First-principles data

MACE-MPA-0+D3(BJ) (machine-learned potential) run on SnS2 (Ibam) finished: mean atomic volume = 28.4 Å³/atom
MS2 run on NiRu2 (P-3m1), +0.8% biaxial strain in the (0001) plane finished: mean atomic volume = 12.7 Å³/atom
SCAN0 run on K2CdSnS4 (I-42m), +0.5% biaxial strain in the (110) plane finished: calculated Eg^dir = 4.200 eV
PBEsol run on InCu4Ca (F-43m), +0.75% uniaxial strain along [001] finished: lowest optical-branch frequency at the BZ center (negative for an imaginary mode) = 105.0 cm⁻¹